DFT results

| Formula | Symmetry | Theory | Remark | Result | expt. |
|---|---|---|---|---|---|
| C10H18MnN4O10 | C2/m | r²SCAN+U+rVV10 | elastically unstable | elastic constant (C11) 144 GPa; elastic constant (C12) 22.6 GPa; elastic constant (C13) 22.0 GPa; elastic constant (C22) 30.7 GPa; elastic constant (C23) 8.1 GPa; elastic constant (C33) 56.7 GPa | - |
| Y3RhSn3 | C2/m | r2SCAN meta-GGA | - | shear modulus 39.2 GPa; Young's modulus 101 GPa; Poisson ratio 0.29; density 6.88 g/cm³; hydrostatic bulk modulus 82.2 GPa; universal anisotropy index 0.33 | - |
| ScTi2 | Cmcm | r2SCAN meta-GGA | - | mean Bader charge (Sc) 1.13 e; mean Bader charge (Ti) -0.57 e | - |
| Y2Sb | I4/mmm | r²SCAN+rVV10 | - | energy of formation -0.96 eV per atom | - |
| Zr2Pt4Al3 | Cmce | r2SCAN meta-GGA | - | reflectance (450 nm) 46 %; reflectance (550 nm) 47 %; reflectance (633 nm) 56 %; reflectance (650 nm) 56 % | - |
| Rb2NaLaBr6 | P21/c | r²SCAN+rVV10 | - | electrons per atom (filled shells, Rb 4p) 6.0; band centre from the valence band top (filled shells, Rb 4p) -8.70 eV; electrons per atom (filled shells, La 5d) 1.6; electrons per atom (filled shells, La 4f) 0.2; band centre from the valence band top (filled shells, La 4f) -0.40 eV; electrons per atom (filled shells, Br 4p) 5.6 | - |
| K2NaSnCl5 | Cmc21 | r²SCAN+rVV10 | - | band centre from the valence band top (filled shells, Cl 3p) -2.30 eV | - |
| FeIr3 | Imm2 | r2SCAN meta-GGA | - | shear modulus 156 GPa; Young's modulus 400 GPa; Poisson ratio 0.29; density 19 g/cm³; hydrostatic bulk modulus 311 GPa; universal anisotropy index 0.19 | FeIr3 (chengdeite, Pm-3m): density = 19.3 g/cm³ (X-ray density) |